Sr6ZnRu2O12 [C2/m]
functional: r2SCAN
elastic constant (C11): 193 GPa
elastic constant (C12): 76.1 GPa
elastic constant (C13): 86.9 GPa
elastic constant (C22): 193 GPa
elastic constant (C23): 89.5 GPa
elastic constant (C33): 228 GPa